compound, system, theory, W-F distance at the transition state (a bond that the reaction forms) [Å], O-H distance at the transition state (a bond that the reaction forms) [Å], F-H distance at the transition state (a bond that the reaction breaks) [Å], O-W distance at the transition state (a bond that the reaction breaks) [Å], lower bound on the transition state's imaginary frequency [cm-1]
clean m-WO3(001), "etch step *W + *OH + HF(g) → *W-F + H2O(g) (HF turning OH into H2O; once the site has reacted with 1 HF), 1.08 nm² cell", r2SCAN+rVV10, 2.19, 1.27, 1.10, 1.97, 131